DFT results

Task: estimate the rev-vdW-DF2 result for solid Cr(C8H12BN)(CO)3 (C8H12BN has SMILES C1=CB2CCCCN2C=C1) (molecular solid crystallizing in P21/c, primitive cell containing 4 formula units).
Answer: ⟨Cr–C⟩ 2.047 Å, ⟨Cr–B⟩ 2.368 Å, ⟨Cr–N⟩ 2.219 Å, shortest intermolecular C···H distance 2.69 Å, shortest intermolecular B···H distance 2.85 Å and shortest intermolecular O···H distance 2.48 Å